compound, case, functional, remark, "Ea(molecular desorption, 250 °C) in the Arrhenius rate law [eV]", common logarithm of k_des in s⁻¹ for the molecularly adsorbed species leaving intact at 150 °C, common logarithm of k_des in s⁻¹ for the molecularly adsorbed species leaving intact at 250 °C, common logarithm of k_des in s⁻¹ for the molecularly adsorbed species leaving intact at 350 °C
amorphous SiO2 surface bearing 4.1 OH groups per nm², "HfI4 adsorbed on a full inhibitor layer of acetic acid (bound by AcOH + OH* → C2H3O2* + H2O; 3.4 per nm²), 1.45 nm² supercell", transition-state theory on rev-vdW-DF2//r²SCAN+rVV10, not checked against measurements; one patch of a glass that a learned potential made; the slab has a lower form; with estimated vibrations, 1.16, 3.8, 6.5, 8.3